Q: What does r²SCAN+rVV10//rev-vdW-DF2 give for Al(CH3)3Cl adsorbed on Mo(110) (remark: the same calculation in rev-vdW-DF2 missed its lab check; a pose with a barely broken bond is lower; some starts fell apart, so it may be short-lived)?
A: The formation energy relative to Al(s), CH4(g), HCl(g) and H2(g) is -0.92 eV.

Task: estimate the rev-vdW-DF2 result for the CCCO adsorbate on Ru(10-15) (remark: this method missed its lab check).
Answer: ΔEf (vs. CH4(g), H2O(g), H2(g)) 3.52 eV

Q: What does HSE06 (relaxed in HSE06) give for the O-site F dopant in low-density a-InGaZnO4 (5.53 g/cc) (at an O site originally bonded to Ga at 1.90 Å, Zn at 2.02 Å, In at 2.11 Å, Zn at 2.12 Å, Fermi level at the conduction band minimum, against ½F2 and ½O2) (remark: a learned potential made the glass; not checked against measurements; one site in one model)?
A: The defect formation energy, q = +1 is -0.76 eV.

Task: estimate the rev-vdW-DF2 result for adsorbed [Rh(acac)2] on the (111) surface of rhodium (acac: acetylacetonate) (remark: this method missed its lab check).
Answer: formation energy relative to Rh(s), CH4(g), H2O(g) and H2(g) 8.85 eV